Computed values

PBEsol+DMFT at 600 K, paramagnetic run on monoclinic NiTaN2 in C2/m finished: largest unscreened (instantaneous) local moment along one axis within DMFT = 1.15 μ_B, maximum persistent local moment μ_loc (one Cartesian component, paramagnetic DMFT) = 0.93 μ_B, band gap of the paramagnetic state from DMFT = 0.0 eV
r2SCAN+DMFT at 600 K, paramagnetic run on monoclinic Ti2V2O7 in C2/m finished: largest unscreened (instantaneous) local moment along one axis within DMFT = 2.13 μ_B, maximum persistent local moment μ_loc (one Cartesian component, paramagnetic DMFT) = 1.94 μ_B, paramagnetic bandgap Eg calculated with DMFT = 1.5 eV
PBEsol+DMFT at 600 K, paramagnetic run on hexagonal La3NiAlS7 in P6_3 finished: largest unscreened (instantaneous) local moment along one axis within DMFT = 1.83 μ_B, maximum persistent local moment μ_loc (one Cartesian component, paramagnetic DMFT) = 1.75 μ_B, paramagnetic bandgap Eg calculated with DMFT = 2.2 eV
PBEsol+DMFT at 600 K, paramagnetic run on orthorhombic ZnNiRuO4 in Imm2 finished: largest unscreened (instantaneous) local moment along one axis within DMFT = 2.01 μ_B, maximum persistent local moment μ_loc (one Cartesian component, paramagnetic DMFT) = 1.84 μ_B, paramagnetic bandgap Eg calculated with DMFT = 0.0 eV
PBEsol+DMFT at 600 K, paramagnetic run on tetragonal Mg30CoAlO32 in P4/mmm finished: largest unscreened (instantaneous) local moment along one axis within DMFT = 1.98 μ_B, maximum persistent local moment μ_loc (one Cartesian component, paramagnetic DMFT) = 1.95 μ_B, paramagnetic bandgap Eg calculated with DMFT = 3.8 eV
PBEsol+DMFT at 600 K, paramagnetic run on cubic BaSrRuNbO6 in F-43m finished: largest unscreened (instantaneous) local moment along one axis within DMFT = 1.40 μ_B, maximum persistent local moment μ_loc (one Cartesian component, paramagnetic DMFT) = 0.82 μ_B, band gap of the paramagnetic state from DMFT = 0.0 eV
r2SCAN+DMFT at 600 K with a fixed double counting, paramagnetic run on tetragonal NaCa3Mn8Si8 in P4/mmm, double counting: fixed, bands: r2scan, kelvin: 600 finished: largest unscreened (instantaneous) local moment along one axis within DMFT = 2.33 μ_B
r2SCAN+DMFT at 600 K, paramagnetic run on monoclinic V2Se9 in C2/c finished: largest unscreened (instantaneous) local moment along one axis within DMFT = 1.75 μ_B, maximum persistent local moment μ_loc (one Cartesian component, paramagnetic DMFT) = 0.06 μ_B